Calculated properties

formula; symmetry; system; functional; remark; result
tetragonal AlIn5P4As2; P-4m2; Sn_{In} (next to 4 As), site fraction 1/20; DFT (LDA); doubtful: it includes the strain energy of another functional's geometry; substitution energy 0.93 eV
rhombohedral CsHSe; R3m; Te_{Se}, site fraction 1/16; DFT-PBEsol; -; substitution energy 0.57 eV
tetragonal FeIr2Rh intermetallic; I4/mmm; (100) slab, 5.7 Å thick; DFT (LDA); doubtful: it includes the strain energy of another functional's geometry; surface energy 3.54 J/m²
W4Ir5Zn; P4/mmm; (110) surface, 7.8 Å film; HSEsol; doubtful: it includes the strain energy of another functional's geometry; surface energy 3.79 J/m²
tetragonal nickel bismuth oxide NiBiO4; I41md; -; MACE-MPA-0 (machine-learned potential); -; "elastic constant C44 45.98 GPa; Poisson's ratio (Hill average) 0.297; longitudinal speed of sound in a polycrystal 4.755 km/s; transverse speed of sound in a polycrystal 2.556 km/s; elastic Debye temperature 366.6 K"
Cs2PtI6; Fm-3m; neutral I vacancy, 36-atom cell; DFT-PBEsol; doubtful: the moment doesn't fit the electron count, so bands are partly filled on this k-mesh; "net spin moment of the cell 0.729 μB; largest spin moment on one atom 0.262 μB"
monoclinic sodium gallium germanide Na5GaGe2; P21/m; (100) slab, 11.1 Å thick; WC; -; work function 1.99 eV
cubic MnRhCoGa intermetallic; F-43m; -; DFT-HSE06; -; "density of states within about 0.2 eV of the Fermi level 0.394 states/eV per atom; spin polarisation near the Fermi level -44.59 %; largest spin moment on one atom 3.873 μB"